DFT results

At the PBE level, ScNi3Si2 (P6/mmm) shows a net magnetic moment of 0.00 μB per atom.

According to r2SCAN, Cs2S2O7 (C2, no. 5) has a net magnetic moment of 0.00 μB per atom.

According to PBE, Heusler DyPd2In (remark: 4f moments left out) has a net magnetic moment of 0.00 μB per atom.

According to PBE, TlBiCl4 (C2/c, no. 15) has a net magnetic moment of 0.00 μB per atom.

At the r2SCAN level, Y2Ru3Ge5 (Ibam) shows a net magnetic moment of 0.00 μB per atom.

According to r2SCAN+rVV10, SmSbTe (P4/nmm, no. 129) (remark: 4f moments left out) has a net magnetic moment of 0.00 μB per atom.

According to r2SCAN+rVV10, AgInGeS4 (I-4, no. 82) has a net magnetic moment of 0.00 μB per atom.

At the r2SCAN+rVV10 level, ScHf3N5 (Cm, no. 8) shows a net magnetic moment of 0.00 μB per atom.

At the r2SCAN level, LiYCo2 (Pmma, no. 51) shows a net magnetic moment of 0.00 μB per atom.

According to HSEsol, Li3BiO3 (R-3, no. 148) has a net magnetic moment of 0.00 μB per atom.

At the r2SCAN+rVV10 level, Cs2ZnBr4 (Pnma, no. 62) shows a net magnetic moment of 0.00 μB per atom.

At the HSE06 level, RbHgF3 (P4/mmm, no. 123) shows a net magnetic moment of 0.00 μB per atom.

At the r2SCAN+rVV10 level, RbRu2O5F (Cm) shows a net magnetic moment of 0.00 μB per atom.

According to r2SCAN+rVV10, LuHgF3 (Pm-3m) has a net magnetic moment of 0.00 μB per atom.

At the r2SCAN+U level, NiReO4 (Cmmm) shows a net magnetic moment of 0.00 μB per atom.

According to PBE, Cs2Ag2TiTe4 (P42/nnm, no. 134) has a net magnetic moment of 0.00 μB per atom.

According to r2SCAN+rVV10, Cs2Se (Pnma, no. 62) has a net magnetic moment of 0.00 μB per atom.

At the r2SCAN level, Rb4CO2(C2O4)2 (Amm2, no. 38) shows a net magnetic moment of 0.00 μB per atom.

According to r2SCANh, cubic perovskite BaZrO3 has a net magnetic moment of 0.00 μB per atom.

At the r2SCAN level, KNa5Nb2O8 (P1, no. 1) shows a net magnetic moment of 0.00 μB per atom.

According to r2SCANh, NaCuCo2O4 (P-3m1, no. 164) has a net magnetic moment of 0.00 μB per atom.

According to r2SCAN+rVV10, ScCr2VO6 (R3, no. 146) has a net magnetic moment of 0.00 μB per atom.

According to HSE06, LuBiCl6 (P312, no. 149) has a net magnetic moment of 0.00 μB per atom.

At the r2SCAN level, YPtGe (P-62m, no. 189) shows a net magnetic moment of 0.00 μB per atom.